Relaxed structures from a DFT study of a vacancy of Sb next to interstitial H in GaSb (F-43m)

They can include metastable forms, forms that only their symmetry keeps from distorting, and reference structures, such as a clean host or a free molecule. Many lattices were held, and may come from another functional. Learned potentials proposed many of the starting structures, and made any amorphous part.

A supercell with the defect (108 Ga, 1 H and 107 Sb atoms, charge +2), relaxed in r2SCAN:
216
Lattice="0.0002 0 -18.3959 18.3976 0 -0.0002 0 -18.3979 0" pbc="T T T"
Ga 12.258 -18.391 -18.393
Ga 0.005 -12.266 -18.394
Ga 3.07 -9.203 -18.392
Ga 15.337 -9.205 -18.389
Ga 0.008 -6.14 -18.387
Ga 6.133 -6.137 -18.394
Ga 3.072 -3.072 -18.389
Ga 15.332 -3.067 -18.388
Sb 1.533 -16.862 -16.865
Sb 7.662 -16.861 -16.867
Sb 13.795 -16.858 -16.869
Sb 4.599 -13.796 -16.864
Sb 10.728 -13.795 -16.866
Sb 16.864 -13.796 -16.865
Sb 1.534 -10.732 -16.862
Sb 7.664 -10.732 -16.864
Sb 13.796 -10.735 -16.867
Sb 4.599 -7.667 -16.862
Sb 10.73 -7.666 -16.865
Sb 16.866 -7.667 -16.86
Sb 1.535 -4.6 -16.86
Sb 7.663 -4.599 -16.865
Sb 13.797 -4.603 -16.866
Sb 4.602 -1.531 -16.867
Sb 10.725 -1.53 -16.869
Sb 16.868 -1.532 -16.866
Ga 3.072 -18.391 -15.335
Ga 9.195 -18.395 -15.338
Ga 15.339 -18.386 -15.35
Ga 0.006 -15.324 -15.335
Ga 6.132 -15.329 -15.332
Ga 12.263 -15.328 -15.338
Ga 3.069 -12.264 -15.332
Ga 9.196 -12.265 -15.332
Ga 15.336 -12.26 -15.335
Ga 0.004 -9.2 -15.33
Ga 6.131 -9.202 -15.332
Ga 12.258 -9.204 -15.336
Ga 3.068 -6.136 -15.33
Ga 9.191 -6.139 -15.335
Ga 15.33 -6.135 -15.335
Ga 0.003 -3.065 -15.334
Ga 6.127 -3.071 -15.335
Ga 12.253 -3.074 -15.349
Sb 4.599 -16.861 -13.8
Sb 10.721 -16.854 -13.805
Sb 16.863 -16.86 -13.805
Sb 1.534 -13.795 -13.799
Sb 7.663 -13.795 -13.801
Sb 13.789 -13.786 -13.81
Sb 4.598 -10.731 -13.799
Sb 10.728 -10.732 -13.8
Sb 16.865 -10.73 -13.799
Sb 1.533 -7.666 -13.797
Sb 7.662 -7.667 -13.8
Sb 13.802 -7.673 -13.805
Sb 4.597 -4.6 -13.799
Sb 10.727 -4.598 -13.805
Sb 16.87 -4.605 -13.804
Sb 1.541 -1.537 -13.805
Sb 7.653 -1.524 -13.81
Sb 13.795 -1.53 -13.834
Ga 0.024 -18.376 -12.287
Ga 6.13 -18.393 -12.266
Ga 3.072 -15.323 -12.27
Ga 9.192 -15.325 -12.263
Ga 15.346 -15.299 -12.291
Ga 0.007 -12.259 -12.27
Ga 6.131 -12.264 -12.267
Ga 12.261 -12.263 -12.266
Ga 3.067 -9.2 -12.266
Ga 9.19 -9.205 -12.27
Ga 15.33 -9.205 -12.265
Ga 12.243 -6.157 -12.287
Ga 0.003 -6.135 -12.265
Ga 6.127 -6.139 -12.27
Ga 3.072 -3.065 -12.265
Ga 9.167 -3.081 -12.291
Ga 15.321 -3.055 -12.315
Ga 12.272 -0.006 -12.315
Sb 13.738 -16.815 -10.764
Sb 13.841 -4.625 -10.755
Sb 16.89 -1.576 -10.755
Sb 10.683 -1.473 -10.763
Sb 1.541 -16.86 -10.73
Sb 7.658 -16.856 -10.735
Sb 4.6 -13.794 -10.732
Sb 10.723 -13.791 -10.735
Sb 16.864 -13.786 -10.732
Sb 1.534 -10.73 -10.731
Sb 7.661 -10.732 -10.732
Sb 13.797 -10.735 -10.736
Sb 4.597 -7.667 -10.732
Sb 10.727 -7.673 -10.73
Sb 16.871 -7.673 -10.736
Sb 1.54 -4.606 -10.736
Sb 7.654 -4.599 -10.732
Sb 4.603 -1.532 -10.736
Ga 15.609 -18.09 -9.482
Ga 11.958 -3.344 -9.481
Ga 3.087 -18.387 -9.205
Ga 9.171 -18.361 -9.163
Ga 0.025 -15.302 -9.214
Ga 6.132 -15.322 -9.196
Ga 12.229 -15.303 -9.163
Ga 3.072 -12.26 -9.201
Ga 9.19 -12.265 -9.196
Ga 15.331 -12.258 -9.197
Ga 0.003 -9.205 -9.194
Ga 6.127 -9.205 -9.201
Ga 12.254 -9.22 -9.205
Ga 9.17 -6.158 -9.214
Ga 15.322 -6.186 -9.186
Ga 3.073 -6.136 -9.194
Ga 0.054 -3.057 -9.185
Ga 6.125 -3.066 -9.197
Sb 4.605 -16.858 -7.663
Sb 1.544 -13.788 -7.656
Sb 7.672 -13.805 -7.662
Sb 13.796 -13.785 -7.665
Sb 4.603 -10.736 -7.66
Sb 10.726 -10.737 -7.663
Sb 16.869 -10.736 -7.664
Sb 1.545 -7.678 -7.667
Sb 7.656 -7.676 -7.657
Sb 13.798 -7.705 -7.662
Sb 4.604 -4.604 -7.664
Sb 16.9 -4.635 -7.706
Sb 1.573 -1.533 -7.662
Sb 7.652 -1.531 -7.665
Sb 10.747 -16.88 -7.639
Sb 16.894 -16.82 -7.608
Sb 10.688 -4.628 -7.608
H 13.245 -0.981 -7.128
Ga 12.328 -0.063 -6.204
Ga 6.13 -18.392 -6.125
Ga 3.074 -15.331 -6.129
Ga 9.203 -15.336 -6.123
Ga 15.296 -15.304 -6.098
Ga 0.003 -12.265 -6.126
Ga 6.139 -12.272 -6.13
Ga 12.259 -12.263 -6.125
Ga 3.075 -9.208 -6.123
Ga 9.198 -9.206 -6.129
Ga 15.342 -9.221 -6.118
Ga 0.032 -6.164 -6.106
Ga 12.276 -6.182 -6.142
Ga 6.132 -6.135 -6.126
Ga 3.088 -3.077 -6.118
Ga 9.171 -3.031 -6.098
Ga 0.05 -0.011 -6.142
Ga 15.628 -3.363 -5.815
Sb 1.538 -16.858 -4.591
Sb 7.664 -16.862 -4.596
Sb 13.772 -16.884 -4.623
Sb 4.601 -13.797 -4.597
Sb 10.729 -13.797 -4.597
Sb 16.866 -13.792 -4.592
Sb 1.535 -10.734 -4.595
Sb 7.664 -10.734 -4.597
Sb 13.796 -10.738 -4.593
Sb 4.602 -7.668 -4.595
Sb 10.725 -7.671 -4.591
Sb 16.867 -7.676 -4.592
Sb 1.544 -4.602 -4.592
Sb 7.66 -4.601 -4.592
Sb 4.605 -1.532 -4.593
Sb 10.751 -1.507 -4.622
Sb 16.898 -1.476 -4.55
Sb 13.741 -4.633 -4.549
Ga 9.207 -18.39 -3.073
Ga -0.001 -15.328 -3.06
Ga 6.133 -15.329 -3.062
Ga 12.257 -15.34 -3.074
Ga 3.07 -12.266 -3.062
Ga 9.196 -12.265 -3.062
Ga 15.331 -12.266 -3.057
Ga 0.009 -9.207 -3.054
Ga 6.134 -9.202 -3.062
Ga 12.265 -9.206 -3.063
Ga 3.074 -6.141 -3.054
Ga 9.195 -6.131 -3.06
Ga 6.133 -3.066 -3.057
Ga 3.073 0 -3.063
Ga 15.294 -18.364 -3.04
Ga 15.35 -6.161 -3.033
Ga 0.029 -3.085 -3.033
Ga 12.231 -3.029 -3.04
Sb 4.6 -16.863 -1.532
Sb 10.729 -16.861 -1.533
Sb 16.865 -16.859 -1.529
Sb 1.535 -13.798 -1.532
Sb 7.663 -13.797 -1.533
Sb 13.795 -13.807 -1.542
Sb 4.6 -10.733 -1.531
Sb 10.73 -10.733 -1.532
Sb 16.865 -10.734 -1.529
Sb 1.536 -7.669 -1.528
Sb 7.665 -7.668 -1.532
Sb 13.792 -7.678 -1.521
Sb 4.601 -4.6 -1.528
Sb 10.726 -4.6 -1.528
Sb 16.866 -4.601 -1.52
Sb 1.545 -1.527 -1.521
Sb 7.674 -1.53 -1.542
Sb 13.796 -1.531 -1.52
Ga 0.001 -18.395 0.001
Ga 3.069 -15.33 0.001
Ga 9.195 -15.328 0
Ga 15.33 -15.325 0
Ga 6.133 -12.266 0.001
Ga 12.264 -12.271 -0.006
Ga 9.197 -9.202 0.001
Ga 12.262 -6.133 0.001
Ga 9.191 -3.065 0.001
Ga 6.138 0.001 -0.006
